First-principles data

Formula, Space group, Case, Theory, Remark, Result
monoclinic ordered Zr0.4Ti0.6O, "C2/m, #12", -, MACE-MPA-0 (machine-learned potential), -, volume 12 Å³/atom
cubic Nb6IrSn, "Pm-3, #200", "As_Sn, sublattice concentration 1/4", LAK, -, density of states within about 0.4 eV of the Fermi level 0.929 states/eV per atom
monoclinic Mg2Hg8SeS7Te2, "C2, #5", -, r²SCAN, -, mean distance from S to its 4 nearest neighbours 2.553 Å; mean distance from Se to its 4 nearest neighbours 2.683 Å
tetragonal TaRuCo2, "I4/mmm, #139", "(100) slab, 3.7-Å-thick slab", v2-sregTM, doubtful, work function 4.2 eV
Ca6RhPt, P-31c, "neutral Pt vacancy, 32-atom cell", HSE03, -, density of states within about 0.4 eV of the Fermi level 0.530 states/eV per atom
tetragonal MgCd2HgTe4, "I-4, #82", -, LDA, doubtful: it includes the strain energy of another functional's geometry, formation energy -0.4 eV/atom
trigonal Li2Ta2Se3S, "P3m1, #156", "As_Se (site 3 of 3), sublattice concentration 1/12", PBEsol, -, substitution energy 1.1 eV
cubic LiNi2Si, "Fm-3m, #225", "Ge_Si, sublattice concentration 1/8", PBEsol, -, substitution energy 0.6 eV
monoclinic HfZrTi2C2N2, "C2/m, #12", -, HSE06, doubtful: it includes the strain energy of another functional's geometry, formation energy -1.4 eV/atom
LaAl3O6, C2/c, "(001) surface, 10.9 Å film", HSE06, -, mean distance to the nearest neighbour 1.778 Å; distance between the film's outermost nuclei 11.36 Å; shortest distance between two atoms 1.657 Å
CuZn2Al, -, "thin (100)-oriented layer, film thickness ~9 Å, plane indexed on the ordered lattice, Au replacing the outermost Al atoms", PBEsol+D3(BJ), -, work function 4.8 eV
SrTeH2F4, P-1, -, SevenNet-0 (machine-learned potential), doubtful, bulk modulus 27 GPa
monoclinic Cs2Po5, "C2/m, #12", -, HSE06, -, density of states within about 0.2 eV of the Fermi level 0.035 states/eV per atom
monoclinic Pd8InAl2, "C2/m, #12", "(100) slab, 12.9-Å-thick slab", r²SCAN, -, surface energy 1.7 J/m2
monoclinic Mg2Au3Ag4, "C2/m, #12", -, WC, -, density of states within about 0.4 eV of the Fermi level 0.252 states/eV per atom
tetragonal Mo2IrCo, "P4/mmm, #123", "(110) slab, 3.8-Å-thick slab", MS0, -, work function 4.5 eV